| Compound | Symmetry | Case | Theory | Remark | Result |
|---|---|---|---|---|---|
| RbKCu2C4 | Pmmm, no. 47 | 2/2 SL | HSE06 | - | reciprocal of the direction-averaged inverse hole effective mass 1.404 mₑ; median optical transition energy E_med 7.119 eV |
| In2NbVO8 | C2/m, no. 12 | 2/2 SL | MVS | - | reciprocal of the direction-averaged inverse hole effective mass 1.776 mₑ |
| SnPbO2 | Pm, no. 6 | 1/1 SL | HSE06 | - | reciprocal of the direction-averaged inverse hole effective mass 0.997 mₑ |
| cubic CaGeO3 perovskite | Pm-3m | - | SCAN | doubtful | reciprocal of the direction-averaged inverse hole effective mass 0.933 mₑ |